First-principles data

We ran HSE06 on a 2D form of STeW [R3m] (layer count 2) (remark: doubtful) and found that its ionisation energy is 3.5 eV.
When a 2D form of Ga2Sb4Se6Te3 [Cm] (1 layer thick) is calculated with PBE+D3(BJ) (remark: doubtful), the ionisation energy is 4.7 eV.